elementary step MoF* → Mo* + F* on Mo(110) in the presence of 8.9 preadsorbed C* per nm², slab cell with a surface area of 1.12 nm² by optB88-vdW//rev-vdW-DF2 (remark: the same calculation in rev-vdW-DF2 missed its lab check on clean surfaces' barriers; the surface itself rearranges; the layer rearranges into a lower form than its reference; the layer has a lower arrangement that the search missed; the barrier may be too high, as the path starts above the reactants' lowest state; the layer rearranges into a higher form than its reference, and a lower one may exist; may include a further rebuilding of the surface; the barrier may be too low, as DFT didn't follow the whole path) -> reverse activation barrier from the separately adsorbed products 1.37 eV